Lu2Pd2Si in Immm was studied in rev-vdW-DF2 (remark: doubtful), where its density of states within about 0.2 eV of the Fermi level equals 0.625 states/eV per atom.

Within MS-B86bl, intermetallic CaCd2Ag2 in I4/mmm, #139 (fixed CaAu2Ag2 cell) is found to have a density of states within about 0.2 eV of the Fermi level of 0.445 states/eV per atom.

RuO2 in P42/mnm (+5.4% shear strain between [110] and [001]) was studied in LDA, where its density of states within about 0.2 eV of the Fermi level equals 0.590 states/eV per atom, its Drude plasma energy (mean over directions) equals 3.566 eV and its resistivity times mean free path, ρλ (mean over directions) equals 12.09 10⁻¹⁶ Ω m². Measurements on unstrained RuO2 (P42/mnm) find a plasma energy of 5.22 eV (Drude term of Drude-Lorentz fit, bulk).

intermetallic Pd2Pt2Al in C2/m, #12 (fixed Ni2Pt2Al cell) was studied in LDA+SOC, where its density of states within about 0.2 eV of the Fermi level equals 0.689 states/eV per atom.

Within r²SCAN, the tungsten titanium nitride WTiN in P2/m, #10 (fixed WMoN cell) is found to have a density of states within about 0.2 eV of the Fermi level of 0.589 states/eV per atom, a Drude plasma energy (mean over directions) of 3.775 eV and a resistivity times mean free path, ρλ (mean over directions) of 12.34 10⁻¹⁶ Ω m².

Within rVV10, intermetallic ScNi4Au in F-43m, #216 is found to have a density of states within about 0.2 eV of the Fermi level of 1.121 states/eV per atom.

In3Al2P2Bi3 in R3m, #160 (fixed In3Al2P2Sb3 cell) was studied in r2SCAN+SOC, where its density of states within about 0.2 eV of the Fermi level equals 0.067 states/eV per atom.

Within r2SCAN+rVV10, the strontium lanthanum zirconium oxide SrLaZr2O6 in I-42m, #121 (fixed SrLaTi2O6 cell) is found to have a density of states within about 0.2 eV of the Fermi level of 0.281 states/eV per atom.

Within BEEF-vdW, PtTa2S4Se2 in C2/m is found to have a density of states within about 0.2 eV of the Fermi level of 0.170 states/eV per atom.

the hafnium silicide HfSi in Cmcm, #63 was studied in HSE, where its density of states within about 0.2 eV of the Fermi level equals 0.209 states/eV per atom.

Within vdW-DF3-opt1, intermetallic Pt2Cu3 in R-3m, #166 is found to have a density of states within about 0.2 eV of the Fermi level of 0.374 states/eV per atom.

the lanthanum iridium antimonide LaIrSb in I41md, #109 was studied in r2SCAN+rVV10+SOC, where its density of states within about 0.2 eV of the Fermi level equals 0.455 states/eV per atom.